With SevenNet-0 (machine-learned potential), we obtain for intermetallic Ti4CoAu [P4/mmm] a lowest optical phonon at the zone centre (negative if imaginary) of 67.09 cm⁻¹.
Calculations on intermetallic Mn13CoIr2 [P4/mmm] with MACE-MPA-0 (machine-learned potential) yield a lowest optical phonon at the zone centre (negative if imaginary) of -47.53 cm⁻¹.
Calculations on ordered Rb0.5K0.5Br0.5I0.5 [P4/mmm] with LDA yield a lowest optical phonon at the zone centre (negative if imaginary) of 26.88 cm⁻¹.
With PET-OMat-S (machine-learned potential), we obtain for the vanadium iron aluminum carbide V3FeAl2C2 [P3m1] a lowest optical phonon at the zone centre (negative if imaginary) of 96.68 cm⁻¹.
With SevenNet-0 (machine-learned potential), we obtain for ordered Cd0.2Mg0.8O [I4/mmm] a lowest optical phonon at the zone centre (negative if imaginary) of 91.24 cm⁻¹.
Calculations on the hafnium cobalt nickel silicide Hf2Co3NiSi4 [C222] with PBEsol yield a lowest optical phonon at the zone centre (negative if imaginary) of 98.80 cm⁻¹.
Calculations on Gd2AgPtAl8Ge4 [C2/m] with SevenNet-l3i5 (machine-learned potential) yield a lowest optical phonon at the zone centre (negative if imaginary) of 41.80 cm⁻¹.
With PBEsol, we obtain for intermetallic Zn4NiAuGa2 [P4/mmm] a lowest optical phonon at the zone centre (negative if imaginary) of -62.27 cm⁻¹.
Calculations on intermetallic TiNi2Zn [P4/mmm] with HSE06 yield a lowest optical phonon at the zone centre (negative if imaginary) of 153.7 cm⁻¹.
With PET-OMAD-S (machine-learned potential), we obtain for Hg3STe2 [Imm2] a lowest optical phonon at the zone centre (negative if imaginary) of 15.26 cm⁻¹.
Calculations on FeNi6 [R-3m] with EAM (force field) yield a lowest optical phonon at the zone centre (negative if imaginary) of 59.38 cm⁻¹.
Calculations on ordered TiCoPdGa0.5Al0.5 [P-4m2] with PET-OMat-S (machine-learned potential) yield a lowest optical phonon at the zone centre (negative if imaginary) of 85.20 cm⁻¹.
Calculations on Ba2GeO4 [Ama2] with MACE-MPA-0 (machine-learned potential) yield a lowest optical phonon at the zone centre (negative if imaginary) of 38.68 cm⁻¹.
Calculations on ordered HgSnS1.5Te0.5 [Cm] with SevenNet-0 (machine-learned potential) yield a lowest optical phonon at the zone centre (negative if imaginary) of -38.26 cm⁻¹.
With MACE-MPA-0 (machine-learned potential), we obtain for TaSi6CGe6 [R3m] a lowest optical phonon at the zone centre (negative if imaginary) of 31.15 cm⁻¹.
With MACE-MPA-0 (machine-learned potential), we obtain for ZnSiSbP [I212121] a lowest optical phonon at the zone centre (negative if imaginary) of 68.16 cm⁻¹.
With HSE06+D3(BJ), we obtain for the europium ruthenium arsenide EuRuAs [P4/nmm] a lowest optical phonon at the zone centre (negative if imaginary) of 94.00 cm⁻¹.
With PBEsol, we obtain for TiSiO4 [Cmmm] a lowest optical phonon at the zone centre (negative if imaginary) of 81.50 cm⁻¹.
Calculations on Al5N2PAs2 [Imm2] with PET-MAD-S 1.6 (machine-learned potential) yield a lowest optical phonon at the zone centre (negative if imaginary) of 94.28 cm⁻¹.
Calculations on Bi2Li2O2SSe [P4mm] with SevenNet-l3i5+D3(BJ) (machine-learned potential) yield a lowest optical phonon at the zone centre (negative if imaginary) of 51.64 cm⁻¹.
Calculations on the lanthanum nitride La2N3 [P-3m1] with PBEsol yield a lowest optical phonon at the zone centre (negative if imaginary) of 69.00 cm⁻¹.
Calculations on Heusler Cu2MnSb with PET-OMat-S (machine-learned potential) yield a lowest optical phonon at the zone centre (negative if imaginary) of 110.8 cm⁻¹.
With MACE-MPA-0 (machine-learned potential), we obtain for AuCu3-type Sn3La a lowest optical phonon at the zone centre (negative if imaginary) of 33.75 cm⁻¹.
With PET-OMat-S (machine-learned potential), we obtain for the barium mercury bismuth antimonide BaHg2BiSb [P21/m] a lowest optical phonon at the zone centre (negative if imaginary) of 17.06 cm⁻¹.